Simulation summary

With transition-state theory on CCSD(T)//PBE0-D3(BJ), we obtain for the gas-phase reaction HfH4 + H2S → HfH3(SH) + H2 (remark: not checked against measurements; the reactants first form a complex; the barrier from the reactants' complex may be much higher) a base-10 logarithm of the per-molecule reaction rate in s⁻¹ at 200 °C and p(co-reactant) = 100 Pa of 6.7, a base-10 logarithm of the per-molecule reaction rate in s⁻¹ at 300 °C and p(co-reactant) = 100 Pa of 6.3 and a base-10 logarithm of the per-molecule reaction rate in s⁻¹ at 400 °C and p(co-reactant) = 100 Pa of 6.0.

Calculations on the gas-phase reaction RuCp(allyl)(CO) + NH3 → RuCp(NH2)(CO) + propene with transition-state theory on ωB97M(2)//PBE0-D3(BJ) (remark: not checked against measurements; the barrier from the reactants' complex may be much higher) yield a base-10 logarithm of the per-molecule reaction rate in s⁻¹ at 200 °C and p(co-reactant) = 100 Pa of -10.0, a base-10 logarithm of the per-molecule reaction rate in s⁻¹ at 300 °C and p(co-reactant) = 100 Pa of -7.8 and a base-10 logarithm of the per-molecule reaction rate in s⁻¹ at 400 °C and p(co-reactant) = 100 Pa of -6.3.